| Compound | Space group | Functional | Result |
|---|---|---|---|
| orthorhombic Ag₃Ni₅ | #25 | MACE-MPA-0 (machine-learned potential) | cell volume per atom 13.6 Å^3/atom |
| orthorhombic FeMn₅ | #65 | HSE06 hybrid DFT | electronic DOS in a window of about ±0.2 eV centered on the Fermi energy 0.346 states/eV per atom; spin polarization around the Fermi energy -26.53 %; maximum local spin moment 4.235 μ_B |